First-principles data

Crystal	Space group	Method	Remark	Lowest zone-centre optic mode frequency (negative when imaginary) [cm-1]
HfTe	No. 187	DFT-LDA	-	184.6
mercurous nitrate	No. 160	MACE-MPA-0 (machine-learned potential)	doubtful: it relaxed to a cell whose proportions differ from the given one's by over 8%	-139.8